Calculated properties

| crystal | symmetry | system | functional | remark | result |
|---|---|---|---|---|---|
| MgLaCuP$_{2}$ | P3m1 | $\mathrm{Sb_{Mg}}$, on 1 of 6 sublattice sites | PET-OMat-S (machine-learned potential) | - | substitution energy E$_{sub}$ 2.6 eV |
| Ti$_{3}$Ru$_{2}$ | P4/mmm | $\mathrm{Ti_{Ru}}$[0] (site 2 of 2), supercell size: 40 atoms | HSEsol | - | density of electronic states g(E) within roughly 0.4 eV on either side of the Fermi level 0.465 states/eV per atom |
| ordered Zr$_{0.6}$Ti$_{0.4}$N(001) slab | I4/mmm | 11.1 Å thick film | r²SCAN+D3(BJ)-ATM | - | surface formation energy 1.5 J/m² |
| Y8Ge3TeSe4 | R-3m | - | GGA-PBEsol | - | density of electronic states g(E) within roughly 0.4 eV on either side of the Fermi level 0.263 states/eV per atom |
| Zr$_{4}$RuAlC$_{2}$(11-20) slab | P-6m2 | 8.1 Å thick film | r²SCAN | - | work function 3.1 eV |
| Al | - | (001)-oriented film, ~12 Å thick, outermost Al replaced by Nb | GGA-PBEsol | - | mean NN distance 2.810 angstrom; thickness excluding van der Waals radii 10.15 angstrom; distance from a substituted site to the nearest host atom in the film 2.795 angstrom |
| Ni$_{2}$CuAl | I-4m2 | - | r²SCAN | - | density of electronic states g(E) within roughly 0.2 eV on either side of the Fermi level 0.488 states/eV per atom; avg. Fermi velocity v$_{F}$ 5.014 10⁵ m/s |
| Au$_{3}$In$_{4}$Sn$_{2}$ | I-4m2 | - | r²SCAN-L | doubtful | density of electronic states g(E) within roughly 0.2 eV on either side of the Fermi level 0.327 states/eV per atom |